Simulation summary

film of Ba4Ta2O9(10-12) (P63/m) on TiO2(110) (P42/mnm) / r2SCAN+rVV10 with HSE06 band edges / valence-band offset (Ba4Ta2O9 minus TiO2) 0.507 eV / conduction-band offset (Ba4Ta2O9 minus TiO2) 2.73 eV
Pb(100) (Fm-3m)/PrOI(001) (P4/nmm) interface, lattice match 2 / r2SCAN+rVV10 (remark: this method failed a lab check: work of separation) / ideal work of separation (W_sep) 0.222 J/m2
film of TiPtGe(110) (F-43m) on BAs(110) (F-43m) / r2SCAN+rVV10 with HSE06 band edges / valence-band offset (TiPtGe minus BAs) -0.129 eV / conduction-band offset (TiPtGe minus BAs) -0.379 eV
tetragonal Ga2Mn (P4/mmm, no. 123) / r²SCAN / adhesion work on the Zn(0001) surface (r2SCAN meta-GGA) 1.65 J/m2 / r2SCAN wetting ratio with Zn(0001) 2.114